First-principles data

| Formula | Symmetry | System | Functional | Remark | Result |
|---|---|---|---|---|---|
| Ag1 Al2 La1 Pd1 Pt1 | P2/c, monoclinic | 2 + 2 superlattice | N12 | - | average DOS within approximately ±0.4 eV of the Fermi level 0.558 states/eV per atom |
| Au1 Co1 Cu1 In1 | P4₂/mmc, tetragonal | - | PBEsol | not the ground state; doubtful | average DOS within approximately ±0.4 eV of the Fermi level 0.721 states/eV per atom |
| Y4CdPdAg2 | P4/mmm | 1 + 1 superlattice | LDA (VWN) | - | average DOS within approximately ±0.4 eV of the Fermi level 0.763 states/eV per atom |
| Mn3 Rh1 Ti2 Zr2 | P4/mmm, tetragonal | 4 + 4 superlattice | LDA | - | average DOS within approximately ±0.4 eV of the Fermi level 1.127 states/eV per atom; electron spin polarization in an energy window around E_F -30.26 % |
| Cu1 Ni3 | Imm2, orthorhombic | - | PBEsol | - | average DOS within approximately ±0.4 eV of the Fermi level 1.411 states/eV per atom; electron spin polarization in an energy window around E_F -51.60 %; max. atomic spin moment m_s 0.506 μB |
| Cd1 Sb2 Zn2 | P-3m1, trigonal | - | rSCAN | - | average DOS within approximately ±0.4 eV of the Fermi level 0.251 states/eV per atom |
| ScAlTe2 | P-3m1 | 4 + 4 superlattice | LDA | - | average DOS within approximately ±0.4 eV of the Fermi level 0.491 states/eV per atom |
| Ta3 Zn1 | Pm-3n, cubic | - | HSE06 | - | average DOS within approximately ±0.4 eV of the Fermi level 0.915 states/eV per atom |
| Si1 Ta2 | I4/mcm, tetragonal | - | HSE03 | - | average DOS within approximately ±0.4 eV of the Fermi level 0.459 states/eV per atom |
| Co1 Ir1 Mo1 W1 | P4/mmm, tetragonal | 1 + 1 superlattice | r2SCAN | - | average DOS within approximately ±0.4 eV of the Fermi level 0.583 states/eV per atom |
| NbTaCo3Ir | R3m | - | PBEsol | - | average DOS within approximately ±0.4 eV of the Fermi level 1.402 states/eV per atom; electron spin polarization in an energy window around E_F -7.40 %; max. atomic spin moment m_s 0.314 μB |
| Ge1 Ru2 Si1 Zr1 | P4/mmm, tetragonal | 1 + 1 superlattice | AM05 | doubtful: the k-mesh, or the interpolation on it, may be too coarse | average DOS within approximately ±0.4 eV of the Fermi level 0.487 states/eV per atom |
| N4 Os1 Ru1 | Pmn2₁, orthorhombic | 2 + 2 superlattice | LAK | - | average DOS within approximately ±0.4 eV of the Fermi level 0.387 states/eV per atom |
| C1 Hf1 Ti1 | R3m, rhombohedral | 1 + 1 superlattice | LDA | - | average DOS within approximately ±0.4 eV of the Fermi level 0.478 states/eV per atom |
| Au1 Cu1 Ni4 | P-3m1, trigonal | 1 + 1 superlattice | OFR2 | - | average DOS within approximately ±0.4 eV of the Fermi level 1.160 states/eV per atom; electron spin polarization in an energy window around E_F -62.21 %; max. atomic spin moment m_s 0.613 μB |
| Au6 Cu1 In2 Pd1 | P3m1, trigonal | 2 + 2 superlattice | HSE06 | - | average DOS within approximately ±0.4 eV of the Fermi level 0.284 states/eV per atom |
| V₂CSn MAX phase | - | - | HSE06 | - | average DOS within approximately ±0.4 eV of the Fermi level 0.503 states/eV per atom |
| Nb3 Ru2 V3 | C2/m, monoclinic | 2 + 2 superlattice | OFR2 | - | average DOS within approximately ±0.4 eV of the Fermi level 0.718 states/eV per atom |
| TmPdSb | F-43m | - | r2SCAN | - | average DOS within approximately ±0.4 eV of the Fermi level 1.668 states/eV per atom; electron spin polarization in an energy window around E_F -84.12 %; max. atomic spin moment m_s 1.625 μB |
| Fe1 Pd3 Pt4 | I4/mmm, tetragonal | - | PBEsol+SOC | - | average DOS within approximately ±0.4 eV of the Fermi level 1.117 states/eV per atom; max. atomic spin moment m_s 3.163 μB; maximum on-site orbital magnetic moment (absolute value) 0.069 μB |
| Au1 Cd2 In2 Rh1 | P4mm, tetragonal | 3 + 3 superlattice | r2SCAN | - | average DOS within approximately ±0.4 eV of the Fermi level 0.419 states/eV per atom |
| N1 Nb1 | P-62m, hexagonal | - | SCAN+rVV10 | - | average DOS within approximately ±0.4 eV of the Fermi level 0.154 states/eV per atom |
| CuGeAsS | R3m | - | LDA | - | average DOS within approximately ±0.4 eV of the Fermi level 0.106 states/eV per atom |
| LaAuIn3 | I4mm | - | r2SCAN | - | average DOS within approximately ±0.4 eV of the Fermi level 0.304 states/eV per atom |